compound; symmetry; theory; volume [Å³ per atom]
CoN; F-43m; LDA; 9